- ZrTa2WC4 [R3m], (11-20) surface, 6.3 Å film: HSE computed band-gap energy 0.0 eV
- Rh2Pd3 (10-11) [R-3m, rhombohedral], film thickness 9.4 Å: HSE computed band-gap energy 0.0 eV
- AuNi3Sn3 [Cm, monoclinic]: r²SCAN computed band-gap energy 0.0 eV
- V4Ru4Ni5 (101) [I4/m, tetragonal], film thickness 10.4 Å: HSE computed band-gap energy 0.0 eV
- WMo2Si6 (001) [Fmmm, orthorhombic], film thickness 13.6 Å: r2SCAN+SOC computed band-gap energy 0.0 eV
- ordered WS1.5Te0.25Se0.25 [Pm, monoclinic]: HSE06+D3(BJ) computed band-gap energy 1.3 eV
- Sr2Ga2Al [C2/m], (010) surface, 9.2 Å film: r²SCAN computed band-gap energy 0.0 eV
- ordered Mg0.25Hg0.75Se0.25Te0.75 (11-20) [R3m, rhombohedral], film thickness 9.1 Å: HISS computed band-gap energy 1.9 eV